Relaxed structures from a DFT study of these cases:
- solid Fe(C17H29)(C13H19) (C17H29 has SMILES CC(C)(C)c1cc(C(C)(C)C)[c-](C(C)(C)C)c1, C13H19 has SMILES C=C(C)[CH-]C1=CCC2CC1C2(C)C); molecular crystal
- gaseous Fe(C17H29)(C13H19) (C17H29 has SMILES CC(C)(C)c1cc(C(C)(C)C)[c-](C(C)(C)C)c1, C13H19 has SMILES C=C(C)[CH-]C1=CCC2CC1C2(C)C)

They can include metastable forms, forms that only their symmetry keeps from distorting, and reference structures, such as a clean host or a free molecule. Many lattices were held, and may come from another functional.

The crystal (Fe(C17H29)(C13H19)), relaxed in rev-vdW-DF2 with the lattice free:
{"group": "P2_12_12_1", "cell": {"a": 9.536, "b": 14.782, "c": 18.226}, "sites": [["C", "4a", 0.015, 0.6561, 0.7101], ["C", "4a", 0.051, 0.2307, 0.113], ["C", "4a", 0.0669, 0.2164, 0.4624], ["C", "4a", 0.0813, 0.5799, 0.6772], ["C", "4a", 0.0909, 0.7329, 0.6844], ["C", "4a", 0.0923, 0.1608, 0.3027], ["C", "4a", 0.0923, 0.4483, 0.0521], ["C", "4a", 0.1103, 0.4431, 0.2543], ["C", "4a", 0.1242, 0.2624, 0.2977], ["C", "4a", 0.126, 0.1562, 0.7511], ["C", "4a", 0.1379, 0.2321, 0.6941], ["C", "4a", 0.1562, 0.0656, 0.7132], ["C", "4a", 0.1587, 0.5464, 0.5053], ["C", "4a", 0.1619, 0.8622, 0.8441], ["C", "4a", 0.1836, 0.112, 0.3595], ["C", "4a", 0.1905, 0.7755, 0.8896], ["C", "4a", 0.1939, 0.6077, 0.6295], ["C", "4a", 0.1955, 0.1676, 0.4326], ["C", "4a", 0.2024, 0.7059, 0.635], ["C", "4a", 0.208, 0.2233, 0.0945], ["C", "4a", 0.2096, 0.4495, 0.8112], ["C", "4a", 0.221, 0.459, 0.3057], ["C", "4a", 0.2266, 0.613, 0.8499], ["C", "4a", 0.2281, 0.2279, 0.0105], ["C", "4a", 0.2335, 0.2946, 0.3439], ["C", "4a", 0.2372, 0.1714, 0.8115], ["C", "4a", 0.2379, 0.4406, 0.6009], ["C", "4a", 0.239, 0.8877, 0.9949], ["C", "4a", 0.2441, 0.8728, 0.616], ["C", "4a", 0.2467, 0.4609, 0.0741], ["Fe", "4a", 0.2263, 0.648, 0.7401], ["H", "4a", 0.0064, 0.6672, 0.0131], ["H", "4a", 0.0079, 0.6798, 0.4186], ["H", "4a", 0.008, 0.2976, 0.1003], ["H", "4a", 0.0096, 0.2551, 0.4205], ["H", "4a", 0.0122, 0.4111, 0.271], ["H", "4a", 0.0196, 0.654, 0.1822], ["H", "4a", 0.0233, 0.4492, 0.1005], ["H", "4a", 0.0283, 0.3014, 0.2919], ["H", "4a", 0.0332, 0.2186, 0.1716], ["H", "4a", 0.0477, 0.5366, 0.5206], ["H", "4a", 0.0508, 0.51, 0.6867], ["H", "4a", 0.0606, 0.5044, 0.0158], ["H", "4a", 0.0648, 0.8026, 0.6974], ["H", "4a", 0.0679, 0.2195, 0.6473], ["H", "4a", 0.0733, 0.3852, 0.0219], ["H", "4a", 0.0789, 0.0517, 0.6698], ["H", "4a", 0.0868, 0.9075, 0.8713], ["H", "4a", 0.0922, 0.498, 0.2152], ["H", "4a", 0.0982, 0.2642, 0.5061], ["H", "4a", 0.1015, 0.4533, 0.8325], ["H", "4a", 0.1022, 0.1254, 0.2496], ["H", "4a", 0.1046, 0.746, 0.9218], ["H", "4a", 0.1109, 0.2983, 0.7176], ["H", "4a", 0.1278, 0.4217, 0.6103], ["H", "4a", 0.1317, 0.8526, 0.7867], ["H", "4a", 0.1351, 0.5984, 0.8845], ["H", "4a", 0.1358, 0.8863, 0.5976], ["H", "4a", 0.1425, 0.9233, 0.9787], ["H", "4a", 0.1549, 0.0089, 0.7524], ["H", "4a", 0.1561, 0.0397, 0.3641], ["H", "4a", 0.1564, 0.8286, 0.2878], ["H", "4a", 0.1598, 0.7747, 0.496], ["H", "4a", 0.168, 0.6126, 0.4786], ["H", "4a", 0.1761, 0.169, 0.985], ["H", "4a", 0.1824, 0.2886, 0.9854], ["H", "4a", 0.1859, 0.061, 0.5148], ["H", "4a", 0.1868, 0.0771, 0.0895], ["H", "4a", 0.1869, 0.4935, 0.4652], ["H", "4a", 0.2027, 0.5729, 0.1513], ["H", "4a", 0.2075, 0.4154, 0.7577], ["H", "4a", 0.2127, 0.8434, 0.0417], ["H", "4a", 0.2208, 0.2367, 0.8395], ["H", "4a", 0.2216, 0.6052, 0.058], ["H", "4a", 0.2291, 0.5942, 0.3485], ["H", "4a", 0.2319, 0.1175, 0.8533], ["H", "4a", 0.239, 0.9328, 0.1876], ["H", "4a", 0.2465, 0.2361, 0.6733], ["H", "4a", 0.2492, 0.8843, 0.6755]]}

A free molecule (30 C, 1 Fe and 48 H atoms), relaxed in rev-vdW-DF2:
79
pbc="F F F"
H 4.681 1.577 -3.213
H 4.069 0.732 -1.768
H 4.649 2.407 -1.641
H 3.428 4.303 -2.665
H 1.921 4.07 -3.579
H 3.46 3.475 -4.239
H -3.918 1.76 0.658
H -3.757 3.216 1.683
H -3.509 1.59 2.384
H -0.619 3.281 -0.38
H -2.065 4.2 0.116
H -2.233 2.798 -0.963
H -1.207 2.332 3.239
H -1.508 3.933 2.528
H -0.028 3.036 2.101
H 0.564 -2.093 3.607
H -0.627 -3.229 4.267
H -1.039 -1.513 4.132
H -0.825 -4.339 0.842
H -0.392 -4.679 2.522
H 0.697 -3.701 1.506
H -3.083 -2.085 2.917
H -2.683 -3.808 3.158
H -3.108 -3.202 1.537
H 0.243 -3.614 -0.702
H 0.669 -2.42 -1.931
H -0.339 -3.828 -2.371
H -3.494 -2.677 -0.737
H -2.804 -3.815 -1.921
H -2.372 -3.958 -0.211
H -1.867 -2.26 -3.406
H -1.056 -0.774 -2.868
H -2.777 -1.038 -2.485
H 1.412 -0.179 3.835
H 1.395 1.551 3.396
H 2.939 0.691 3.619
H -0.321 1.499 -2.286
H 0.239 3.012 -3.059
H 0.852 -0.661 -3.197
H 2.606 -0.628 -3.191
H 1.671 1.347 -4.438
H 1.571 3.251 -0.868
H 2.705 -1.522 0.623
H 1.798 -1.884 2.143
H 2.472 -0.943 -0.932
H 1.84 2.283 1.189
H -0.954 0.115 2.927
H -1.689 0.597 -1.312
C 4.097 1.701 -2.284
C 2.877 3.599 -3.311
C -3.35 2.21 1.487
C -1.677 3.191 -0.097
C -1.101 2.931 2.321
C -0.506 -2.336 3.634
C -0.359 -3.908 1.735
C -2.581 -2.956 2.465
C -0.132 -3.084 -1.583
C -2.585 -3.237 -1.009
C -1.797 -1.532 -2.582
C 1.909 0.592 3.231
C 0.56 2.083 -2.571
C 1.715 -0.106 -2.793
C 1.674 1.329 -3.335
C 1.621 2.323 -1.462
C 2.713 2.25 -2.608
C -1.846 2.296 1.137
C -1.079 -2.647 2.234
C -1.409 -2.274 -1.285
C 1.977 -1.156 1.349
C 1.795 -0.161 -1.261
C 1.929 1.259 0.81
C -1.097 -0.104 1.873
C -1.455 0.154 -0.351
C 1.964 0.21 1.771
C 1.783 1.094 -0.594
C -1.388 0.873 0.877
C -1.033 -1.423 1.299
C -1.235 -1.263 -0.136
Fe 0.414 -0.113 0.472
